hexagonal CdS, uniaxial [1-100] strain of -1.5% by PET-OMAD-S (machine-learned potential) -> strain energy per atom 0.815 meV atom⁻¹, uniaxial stress (+ tensile, − compressive) -0.692 GPa
Cu₂Al₂SeSTe₂ [C2, No. 5], uniaxial [010] strain of +1.5% by optB88-vdW -> strain energy per atom 0.755 meV atom⁻¹, uniaxial stress (+ tensile, − compressive) 0.677 GPa
skippenite (Bi2Se2Te) [R-3m], +1.5% biaxial strain in the (0001) plane, other dimensions held by rVV10 -> strain energy per atom 4.279 meV atom⁻¹, mean in-plane stress σ_∥ (positive = tensile) 1.388 GPa
Sr₂ScO₃Cl [P4/nmm, No. 129], uniaxial [110] strain of +1.5% by SevenNet-l3i5+D3(BJ) (machine-learned potential) -> strain energy per atom 1.721 meV atom⁻¹, uniaxial stress (+ tensile, − compressive) 2.182 GPa
LaAuGa₆ [P4/mmm, No. 123], biaxial ε_∥ = -2%, (100) plane by r2SCAN (remark: doubtful) -> strain energy per atom 6.814 meV atom⁻¹
Ag₂CO₃ [P2₁/m, No. 11], +1.5% [001]/[010] shear strain by vdW-DF -> strain energy per atom 0.218 meV atom⁻¹, shearing stress 0.331 GPa
LiAgGa₂Te₄ [I-4, No. 82], uniaxial [110] strain of +3.6% by r2SCAN -> strain energy per atom 4.606 meV atom⁻¹, uniaxial stress (+ tensile, − compressive) 1.324 GPa
SiP [P-3m1, No. 164], +2% (0001) biaxial strain, out-of-plane dimension fixed by optB88-vdW -> strain energy per atom 10.01 meV atom⁻¹, mean in-plane stress σ_∥ (positive = tensile) 3.634 GPa
β-GaS [P6₃/mmc, No. 194], uniaxial [0001] strain of -1.5% by MACE-MPA-0+D3(BJ) (machine-learned potential) -> strain energy per atom 0.508 meV atom⁻¹, uniaxial stress (+ tensile, − compressive) -0.542 GPa
KLi2F3 [Immm], -1.6% biaxial strain in the (010) plane by PBEsol -> strain energy per atom 1.632 meV atom⁻¹, mean in-plane stress σ_∥ (positive = tensile) -1.480 GPa
Fr₂WOCl₅ [I4mm, No. 107], biaxial ε_∥ = +1%, (001) plane by HSE12 -> strain energy per atom 0.355 meV atom⁻¹, mean in-plane stress σ_∥ (positive = tensile) 0.120 GPa
BeMgZn₂S₄ [P-42m, No. 111], -1.5% (100) biaxial strain, out-of-plane dimension fixed by MS1 -> strain energy per atom 5.023 meV atom⁻¹, mean in-plane stress σ_∥ (positive = tensile) -2.582 GPa
SnBi₂Se₂Te₂ [R3m, No. 160], +1.6% (0001) biaxial strain, out-of-plane dimension fixed by r2SCAN+rVV10 -> strain energy per atom 4.853 meV atom⁻¹, mean in-plane stress σ_∥ (positive = tensile) 1.504 GPa
rock salt YN [Fm-3m, No. 225], uniaxial [001] strain of -3% by optB88-vdW -> strain energy per atom 14.26 meV atom⁻¹, uniaxial stress (+ tensile, − compressive) -10.78 GPa
La₃Tl₃S₃TeSe₂ [Cm, No. 8], +1.8% [100]/[010] shear strain by MACE-MPA-0 (machine-learned potential) -> strain energy per atom 0.688 meV atom⁻¹, shearing stress 0.378 GPa
MgAg₂SiSe₄ [I-42m, No. 121], uniaxial [001] strain of +1.5% by PBEsol -> strain energy per atom 0.507 meV atom⁻¹, uniaxial stress (+ tensile, − compressive) 0.449 GPa